{"compound": "Ag₅AuF₄", "space_group": "Cm, no. 8", "method": "r2SCAN", "ratio of bulk to shear moduli (K/G)": 7.21, "speed of longitudinal sound waves [km s⁻¹]": 3.30, "transverse elastic wave velocity vt [km s⁻¹]": 1.13, "Debye-averaged speed of sound [km s⁻¹]": 1.28, "θ_Debye [K]": 151, "theoretical minimum κL [W/(m K)]": 0.48}
{"compound": "HfRh₄Al₃", "space_group": "R3̄m, no. 166", "method": "r2SCAN", "remark": "metallic, and in good metals electrons carry most of the heat", "ratio of bulk to shear moduli (K/G)": 4.29, "speed of longitudinal sound waves [km s⁻¹]": 5.27, "transverse elastic wave velocity vt [km s⁻¹]": 2.22, "Debye-averaged speed of sound [km s⁻¹]": 2.51, "θ_Debye [K]": 308, "theoretical minimum κL [W/(m K)]": 0.92}
{"compound": "Y2TiZnAs2O2", "space_group": "P-4m2", "method": "r2SCAN", "remark": "metallic, and in good metals electrons carry most of the heat", "ratio of bulk to shear moduli (K/G)": 1.88, "speed of longitudinal sound waves [km s⁻¹]": 5.10, "transverse elastic wave velocity vt [km s⁻¹]": 2.85, "Debye-averaged speed of sound [km s⁻¹]": 3.17, "θ_Debye [K]": 366, "theoretical minimum κL [W/(m K)]": 0.90}
{"compound": "ScMnCuSi₂", "space_group": "I4̄m2, no. 119", "method": "r2SCAN", "remark": "metallic, and in good metals electrons carry most of the heat", "ratio of bulk to shear moduli (K/G)": 1.87, "speed of longitudinal sound waves [km s⁻¹]": 6.33, "transverse elastic wave velocity vt [km s⁻¹]": 3.54, "Debye-averaged speed of sound [km s⁻¹]": 3.94, "θ_Debye [K]": 475, "theoretical minimum κL [W/(m K)]": 1.2}